First-principles data

Li3UN3 (P-31m) was studied in DFT-PBE, where its calculated minimum direct band gap equals 1.46 eV.

Within DFT (r2SCAN), Ti2Tl2C (P63/mmc) is found to have a B0 of 104 GPa.